We ran r²SCAN on a Zn atom (bonded to 5 O at 1.98 to 2.27 Å) in InGaZnO₄ with an amorphous structure (defect-free quenched configuration #3) (remark: such values missed their lab check; a learned potential made the glass) and found that its quadrupole coupling C_Q of ⁶⁷Zn is 25.9 MHz and its field-gradient asymmetry η is 0.26.
When a Zn atom (bonded to 4 O at 1.90 to 2.17 Å) in amorphous In-Ga-Zn oxide (In:Ga:Zn = 2:1:3) (defect-free, quenched sample 1) is calculated with LAK on r²SCAN geometries (remark: such values missed their lab check; a learned potential made the glass), the quadrupole coupling C_Q of ⁶⁷Zn is 29.2 MHz.
When a Zn atom (bonded to 4 O at 1.94 to 1.98 Å) (the higher in coupling of 2 such) in In-Zn-O in the amorphous phase (In:Zn at. ratio 1:5) (defect-free quenched configuration #1) is calculated with HSE06 on r²SCAN geometries (remark: such values missed their lab check; a learned potential made the glass), the quadrupole coupling C_Q of ⁶⁷Zn is 11.8 MHz.
When a Zn atom (bonded to 4 O; 3.87 Å from the defect) at an O vacancy holding one H (charge -1; as H on metal; the missing O was bonded to 2 Ga and 1 Zn; nearest metals Zn at 1.7 Å, Ga at 1.8 Å, Ga at 2.6 Å, Zn at 2.9 Å and In at 3.2 Å) in amorphous phase of In-Ga-Zn-O with 2:1:2 cation stoichiometry is calculated with LAK on r²SCAN geometries (remark: such values missed their lab check; a learned potential made the glass; it may ionize in a larger cell; metals trap two of the electrons, and in HSE06 such forms are almost never as stable as charge +1; includes a lasting rearrangement of the glass), the quadrupole coupling C_Q of ⁶⁷Zn is 15.4 MHz.